With rev-vdW-DF2, we obtain for Si2Cl6 adsorbed on Si-terminated CoSi2(111) precovered with 2.0 Co(Cp) per nm² (1.49 nm² cell) a r_max(Cl–Si), adsorbate-internal bonds of 2.06 Å and a Si–Si bond distance in the adsorbate of 2.34 Å.
Calculations on SiCl4 adsorbed on Si-terminated tetragonal WSi2(112) with rev-vdW-DF2 yield a r_max(Cl–Si), adsorbate-internal bonds of 2.04 Å.
With rev-vdW-DF2, we obtain for SiCl4 adsorbed on the Ni/Si-terminated NiSi(111) surface a r_max(Cl–Si), adsorbate-internal bonds of 2.04 Å.
With rev-vdW-DF2, we obtain for SiCl4(ads) on Si-terminated t-MoSi2(112) (N precoverage = 7.3 nm⁻²) (surface cell area 1.24 nm²) (remark: the surface itself rearranges; the layer has a lower arrangement that the search missed; may include a further rebuilding of the surface) a r_max(Cl–Si), adsorbate-internal bonds of 2.05 Å.